At the r²SCAN level, La3CrS6 (Pnnm) shows a c-axis electron effective mass of 0.41 m_e, an electron effective mass along b of 0.69 m_e and an electron effective mass along a of 0.76 m_e.

At the r²SCAN level, LiBa3SbO6 (R-3c) shows an effective mass of electrons in the (001) plane of 0.57 m_e and a c-axis electron effective mass of 0.37 m_e.

According to r2SCAN+rVV10, TlNdP2S7 (P21/c) has a me* (6° from [101]) of 1.4 m_e, an electron effective mass along b of 3.3 m_e and a me* (9° from [10−1]) of 4.8 m_e.

According to r2SCAN+rVV10, MgSb4Se7 (P-3m1) has an effective mass of electrons in the (001) plane of 0.18 m_e and a c-axis electron effective mass of 0.62 m_e.

At the r2SCAN+rVV10 level, CsHo3Te5 (Pnma) shows an electron effective mass along b of 0.21 m_e, a c-axis electron effective mass of 0.35 m_e and an electron effective mass along a of 9.2 m_e.

According to r²SCAN, CsPbAsO4 (P2_1/m) has an electron mass 2° off the a-axis of 0.51 m_e, an electron effective mass along b of 0.83 m_e and a me* (2° from c*) of 3.2 m_e.

According to r2SCAN+U, YBiCr2O8 (F222) has an electron effective mass along a of 4.1 m_e, an electron effective mass along b of 9.7 m_e and a c-axis electron effective mass of 13 m_e.

According to r2SCAN+rVV10, Hg2Cd2ZnTe5 (I-4m2) has an effective mass of electrons in the (001) plane of 0.054 m_e and a c-axis electron effective mass of 0.063 m_e.

According to r2SCAN+rVV10, C22H28N2O6 (P-1) has an electron mass 5° off the a-axis of 13 m_e and an electron effective mass me* (10° off the b-axis) of 30 m_e.

At the r2SCAN+rVV10 level, C12H20N2OSi (P21) shows an electron effective mass along a of 13 m_e and an electron effective mass along b of 14 m_e.

According to r2SCAN+rVV10, GeO (Pbcm) has a c-axis electron effective mass of 0.33 m_e, an electron effective mass along a of 0.62 m_e and an electron effective mass along b of 0.71 m_e.

At the r2SCAN+rVV10 level, Rb6Pd3Br4Cl8 (Amm2) shows a c-axis electron effective mass of 0.66 m_e, an electron effective mass along b of 0.82 m_e and an electron effective mass along a of 10 m_e.

According to r²SCAN, Sr2Mg(BO3)2 (C2/m) has a me* (11° from c*) of 0.44 m_e, an electron effective mass along b of 0.95 m_e and an electron mass 11° off the a-axis of 0.96 m_e.

At the r2SCAN+rVV10 level, C20H15Br2NO (P-1) shows a me* (3° from [1−10]) of 2.7 m_e, a me* (10° from [11−1]) of 12 m_e and a me* (5° from [111]) of 18 m_e.

According to r²SCAN, Ba4MgTa10O30 (Imm2) has an electron effective mass along a of 0.38 m_e and an electron effective mass along b of 0.47 m_e.

At the r²SCAN level, CuCd2(AsO4)2 (P-1) shows an electron effective mass along a of 11 m_e.

At the r²SCAN level, Na2BaNiH8 (P-3m1) shows an effective mass of electrons in the (001) plane of 0.63 m_e and a c-axis electron effective mass of 0.54 m_e.

At the r²SCAN level, RhGeTe (P2_1) shows a c-axis electron effective mass of 0.48 m_e, a conduction-band effective mass along the bc-plane normal of 1.1 m_e and an electron effective mass along b of 3.2 m_e.

At the r²SCAN level, LiLaNpO5 (C2/c) shows a [101]-direction electron mass of 1.9 m_e.

At the r²SCAN level, Ba2Zn2AsPO (Cm) shows an electron effective mass along b of 0.16 m_e, an electron effective mass along a direction 9° from [001] of 0.60 m_e and an effective electron mass at 9° to the a* axis of 0.94 m_e.

According to r²SCAN, Rb3LiTi7O16 (P1) has a [110]-direction electron mass of 1.0 m_e and a [1−10]-direction electron mass of 6.5 m_e.

At the r²SCAN level, Ag7TaS6 (Pc) shows an electron effective mass along a direction 9° from [001] of 0.26 m_e, an electron effective mass along b of 0.29 m_e and an effective electron mass at 9° to the a* axis of 0.39 m_e.

According to r2SCAN+rVV10, NaCeBr4 (C2/m) has an electron effective mass along b of 8.4 m_e.

At the r2SCAN+rVV10 level, Rb2PbBr4 (Pbam) shows a c-axis electron effective mass of 0.32 m_e, an electron effective mass along a of 2.2 m_e and an electron effective mass along b of 5.1 m_e.